ordered Rb<sub>0.5</sub>K<sub>2.5</sub>As (11-20) surface (space group No. 156), 8.7 Å thick film / HSE (remark: doubtful: it includes the strain energy of another functional's geometry) / specific surface energy 0.24 J/m2
WVO4 (space group I41md), N substituting for O (next to 2 V and 1 W), 12.5% N / PBEsol+DMFT / largest paramagnetic-state d-shell local moment at long times 0.413 Bohr magnetons / largest instantaneous d-shell magnetic moment 1.588 Bohr magnetons
Mg2HgZnSe4 (space group I-42m) / r²SCAN / cell volume per atom 26.1 Å³ per atom
Ta<sub>2</sub>Mo<sub>2</sub>Se<sub>5</sub>Te<sub>3</sub> (space group No. 156), neutral v<sub>Se</sub> defect (site 2 of 5), supercell size: 36 atoms / r2SCAN+rVV10 / mean outward relaxation of the nearest neighbours around the defect -0.086 angstrom / largest host-atom relaxation distance 0.098 angstrom
CoIn<sub>6</sub> (space group No. 123), Pb<sub>In</sub> defect (site 2 of 3), 1/24 substitution / v2-sregTM / near-Fermi-level density of states (DOS, window half-width ≈ 0.4 eV) 0.631 states/eV per atom
CdGePAs (space group No. 5), Sb<sub>Ge</sub> defect, 1/10 substitution / WC (remark: doubtful: it includes the strain energy of another functional's geometry) / ΔE<sub>sub</sub> 1.02 eV
Ca<sub>8</sub>AuBi<sub>5</sub> (space group No. 82), neutral Ca<sub>Bi</sub> defect (site 2 of 2), supercell size: 28 atoms / r²SCAN / maximum site-projected spin moment 0.078 Bohr magnetons
In<sub>3</sub>AlNP<sub>3</sub> (space group No. 8), neutral v<sub>P</sub> defect (site 6 of 6), 48-atom supercell, elemental reference states / optPBE-vdW (remark: doubtful: it includes the strain energy of another functional's geometry) / formation energy 1.52 eV
CaPS3, Se substituting for P in a sheet, 1 in 6 / r²SCAN / total spin moment per cell 1 Bohr magnetons
Y<sub>2</sub>Sc<sub>4</sub>As<sub>3</sub>Te<sub>3</sub> (space group No. 2) / r²SCAN / volumetric mass density 5.486 g/cm3 / mean nearest-neighbour (NN) spacing 2.800 angstrom / unit-cell parameter a 7.028 angstrom / b 7.032 angstrom / c 7.212 angstrom / average distance between Sc and its 6 nearest neighbours 2.885 angstrom
Zn4SSeTe2 (space group Pmm2), neutral point defect Te_Zn (next to 2 Se and 2 Te), 32-site supercell / GGA-PBEsol (remark: doubtful: the moment doesn't fit the electron count, so bands are partly filled on this k-mesh) / total spin moment per cell 1.86 Bohr magnetons / maximum site-projected spin moment 0.533 Bohr magnetons
MoPd<sub>7</sub> (space group No. 139) / GGA-PBEsol / near-Fermi-level density of states (DOS, window half-width ≈ 0.2 eV) 0.928 states/eV per atom / G<sub>VRH</sub> 85.00 GPa / polycrystalline Young's modulus (Hill) 225.7 GPa / second-order elastic constant C<sub>11</sub> 297.1 GPa / second-order elastic constant C<sub>12</sub> 177.8 GPa / second-order elastic constant C<sub>13</sub> 180.6 GPa